Simulation summary

Calculations on a Mo_{Hf} center in monoclinic HfO2 (spin state with total moment 2 μB for defect charge -2 and 1 μB for defect charge -3) with DD-r2SCAN (remark: one charge is never the lowest (negative U); from an extrapolated curve; such values missed their lab check) yield a structural relaxation energy of the q = -3 state from the atomic positions of the q = -2 state of 1.49 eV and an electron–phonon coupling strength (Huang–Rhys factor) in charge state -3, from the geometry of charge state -2 of 50.